Formula; Space group; Method; Result
TiSnTe2Se2; C2; r2SCAN meta-GGA; highest Gamma-point phonon wavenumber of the calculated cell 344.9 cm^-1
Ca2AlSi3; Imm2; DFT (PBEsol); ΔE_f -0.42 eV atom⁻¹